Calculated properties

Formula, Space group, Functional, Remark, Formation energy [eV/atom]
CaTlInBr2Cl2, Cm, optPBE-vdW, -, -1.70
YSc3C2S2, P3m1, HSE, doubtful: it includes the strain energy of another functional's geometry, -1.49
Mg2Y2LuIn, P-3m1, GGA-PBEsol, -, -0.26
Be3MgCd2Se6, C2, LDA, -, -0.73
PbHg4SeTe4, R3m, GAM, -, -0.07
Na2PbHgCl6, R3, LAK, -, -1.54
In2Ga2STe3, P3m1, PET-OMAD-S (machine-learned potential), doubtful: it includes the strain energy of another functional's geometry, -0.32
Ca2MgSe3, P-3m1, r²SCAN, -, -2.02
InSnIBr2, C2/m, r²SCAN+SOC, -, -0.80
Sr2Zn3HgAl4, Amm2, PET-OMAD-S (machine-learned potential), -, -0.31
tantalum arsenide, I4_1md, RPA@r²SCAN, -, -0.64
ilmenite-type calcium stannate, -, GGA-PBEsol, -, -2.34